First-principles data

Q: What does r2SCAN+rVV10 give for the reaction Si-N + H2 → Si-H + H-N of one molecule with one Si-N bond in Hf₂Si₂O₅N₂ with an amorphous structure (at one 1.68 Å bond picked for a low transition state, with the attacked Si bonded to 2 O and 2 N, and the leaving N to 2 Si and 1 Hf at angles of 121° and 128° to the bond) (remark: not checked against measurements; a learned potential made the glass; the search is unsure in glasses with a metal)?
A: The energy of the unreacted molecule adjacent to the bond vs. the isolated molecule and guest-free glass is 0.24 eV.

Task: estimate the r2SCAN on r2SCAN+rVV10 geometries result for the reaction Si-C + HCl → Si-Cl + H-C of one molecule with one Si-C bond in amorphous SiOCN with 11 at.% H (Si₄₀O₄₀N₁₈C₁₀H₁₄ model) (for a 1.88 Å Si–C bond picked as representative, Si environment 2 O + 1 N + 1 C, leaving C attached to 4 Si at 105°, 111° and 122° to the bond) (remark: not checked against measurements; the glass is a bond-switching model).
Answer: energy of the unreacted molecule adjacent to the bond vs. the isolated molecule and guest-free glass -0.20 eV

Task: estimate the r2SCAN+rVV10 result for the reaction Ge-Se + HCl → Ge-Cl + H-Se of one molecule with one Ge-Se bond in GeSe₂ with an amorphous structure (a single typical 2.38 Å bond between the attacked Ge (bound to 4 Se) and the leaving Se (bound to 2 Ge, bond angle 80°)) (remark: not checked against measurements; a learned potential made the glass).
Answer: energy of the unreacted molecule adjacent to the bond vs. the isolated molecule and guest-free glass -0.42 eV